Simulation summary

With DFT-PBEsol, we obtain for the (11-20) surface of V4InC2As [P-6m2] (4.5 Å film) a density of states within about 0.2 eV of the Fermi level of 0.735 states/eV per atom.
Calculations on Au3Yb (001) [No. 59] (10.4 Å film) with MS-PBEl (remark: doubtful) yield a density of states within about 0.2 eV of the Fermi level of 0.317 states/eV per atom.
With TM, we obtain for GeNiV [No. 11] a density of states within about 0.2 eV of the Fermi level of 0.599 states/eV per atom.
Calculations on NiPt3W [No. 15] with WC yield a density of states within about 0.2 eV of the Fermi level of 0.855 states/eV per atom.
With TASK, we obtain for the (110) surface of Ti3MoSi4 [Cmc21] (11.7 Å film) a density of states within about 0.2 eV of the Fermi level of 0.575 states/eV per atom.
Calculations on Ga5IrSc3 [No. 189] with DFT-PBEsol (remark: doubtful) yield a density of states within about 0.2 eV of the Fermi level of 0.360 states/eV per atom.
With OFR2, we obtain for the (001) surface of Au6In3Sb2 [P21/c] (9.8 Å film) (remark: doubtful: the cells may differ in a second way, such as a distortion that only some of them made, so their differences needn't come from the stated change) a density of states within about 0.2 eV of the Fermi level of 0.375 states/eV per atom.
Calculations on the (100) surface of ZnAl [P4/nmm] (7.0 Å film) with optB88-vdW (remark: doubtful) yield a density of states within about 0.2 eV of the Fermi level of 0.401 states/eV per atom.
With MGGAC, we obtain for Au2Ga2Sb (0001) [No. 194] (6.4 Å film) a density of states within about 0.2 eV of the Fermi level of 0.344 states/eV per atom.
With DFT-PBEsol, we obtain for CeSbTe (100) [No. 129] (8.6 Å film) a density of states within about 0.2 eV of the Fermi level of 2.968 states/eV per atom, a spin polarisation near the Fermi level of 82.77 % and a largest spin moment on one atom of 0.802 μB.
With DFT (LDA), we obtain for Mg2Sn5 (100) [No. 127] (10.4 Å film) (remark: doubtful) a density of states within about 0.2 eV of the Fermi level of 0.458 states/eV per atom.
With hybrid DFT (HSE06), we obtain for the (101) surface of IrO2 [P42/mnm] (5.2 Å film) a density of states within about 0.2 eV of the Fermi level of 0.315 states/eV per atom.
Calculations on FeNi (100) [No. 129] (7.3 Å film) with DFT (LDA) yield a density of states within about 0.2 eV of the Fermi level of 1.317 states/eV per atom, a spin polarisation near the Fermi level of -47.37 % and a largest spin moment on one atom of 2.727 μB.
With vdW-DF3-opt2, we obtain for Zr4TaC4 [I4/m] a density of states within about 0.2 eV of the Fermi level of 0.475 states/eV per atom.
Calculations on the (110) surface of RuPdP [F-43m] (3.9 Å film) with optB88-vdW yield a density of states within about 0.2 eV of the Fermi level of 1.216 states/eV per atom.
Calculations on Hf2Sc2Zr [No. 166] with DFT (r2SCAN) yield a density of states within about 0.2 eV of the Fermi level of 1.458 states/eV per atom.
With PBEsol+SOC, we obtain for As2BaFeRh (100) [No. 119] (4.0 Å film) (remark: doubtful) a density of states within about 0.2 eV of the Fermi level of 0.844 states/eV per atom.
With hybrid DFT (HSE06), we obtain for ScHf2Zr4 [R-3m] a density of states within about 0.2 eV of the Fermi level of 0.638 states/eV per atom.
With DFT-PBEsol, we obtain for TiPd2Au4 [C2/m] a density of states within about 0.2 eV of the Fermi level of 0.510 states/eV per atom, a shear modulus (Hill average) of 57.40 GPa, a Young's modulus (Hill average) of 156.2 GPa, a Poisson's ratio (Hill average) of 0.360, a longitudinal speed of sound in a polycrystal of 4.100 km/s and a transverse speed of sound in a polycrystal of 1.917 km/s.
With DFT (r2SCAN), we obtain for the (100) surface of LaCuIrGe2 [I-4m2] (4.2 Å film) a density of states within about 0.2 eV of the Fermi level of 0.624 states/eV per atom.
With hybrid DFT (HSE06), we obtain for the (11-20) surface of Ti2V4W3 [P-3m1] (8.7 Å film) a density of states within about 0.2 eV of the Fermi level of 0.941 states/eV per atom.
With DFT-PBEsol, we obtain for Cu6Zn (10-11) [No. 148] (4.2 Å film) a density of states within about 0.2 eV of the Fermi level of 0.332 states/eV per atom.
With DFT (LDA), we obtain for a slab cut parallel to the (110) plane of AlPdZr2 (about 11 Å thick) a density of states within about 0.2 eV of the Fermi level of 0.813 states/eV per atom.
With DFT (LDA), we obtain for BaRhIrSn2 [I-4m2] a density of states within about 0.2 eV of the Fermi level of 0.456 states/eV per atom.